formula; space group; case; theory; result; lab value
GaSe; C2/m, monoclinic; -; TASK; mean electron effective mass 0.31 m_e; GaSe (phase not stated): electron mass = 0.17 m_e (in the basal plane, direct-gap conduction band minimum)
TiAsCl; P3m1; -; DFT-LDA; bulk modulus 38 GPa; -
CdZn2P2; P-42m, tetragonal; -; SevenNet-0 (machine-learned potential); volume 20.6 Å³/atom; -
HfWN2; P-6m2, hexagonal; under biaxial strain of +2.4% in the (0001) plane, other dimensions fixed; GGA-PBEsol; "density of states within about 0.2 eV of the Fermi level 0.343 states/eV per atom; mean Fermi velocity 2.686 10⁵ m/s"; -